1. amorphous SiO2 surface with 4.1 OH groups per nm², band of the Si-O stretch of OH bonded to Si (mixed with the bend of OH bonded to Si; motion of the slab's own bonds; the higher in wavenumber of 2 such; one mode per cell) at the reacting site before the step O-H* + O-SiCl3* → (O)2SiCl2* + HCl (earlier: SiCl4 binds at O-H and loses Cl as HCl), 1.5 nm² cell: GGA-PBEsol (remark: such values missed their lab check in r2SCAN+rVV10; one small patch, and a learned potential made the glass) harmonic frequency 1025 cm-1
2. zinc-blende GaP, O-S pair (O_P–S_P), charge +1, spin 1/2, about Cs symmetry, nucleus: P with 4 Ga at 2.36 to 2.37 Å, 9.81 Å from the atom with the most spin: r²SCAN on HSE06 geometries (remark: this charge is never the stable one; the isotropic part lacks core polarization) isotropic component of the phosphorus-31 hyperfine tensor 8.17 MHz, ³¹P anisotropic hyperfine coupling constant b (A∥ = a + 2b) 1.35 MHz
3. an extra Ca atom in hydrogenated amorphous silicon, with 10% H, mean over cells' lowest sites: r²SCAN (remark: not checked against measurements; a learned potential made the glass) (2+/0) thermodynamic transition level above the valence band edge 0.49 eV
4. HfO2 on In3GaZn2O8 (both amorphous), O atom (bonded to 1 H at 1.00 Å, 2 Hf at 2.12 to 2.56 Å and 1 Zn at 2.17 Å; bonded to the added H; 1.0 Å into the amorphous HfO2 from the interface) at Al on In's site with added H (charge +1; 0.6 Å into the amorphous In3GaZn2O8 from the interface) in a stack: HSE06 ΔSCF (remark: atoms' shifts narrowly missed their lab check; one small model of the interface) O 1s chemical shift relative to the same atom in the absence of the defect 1.76 eV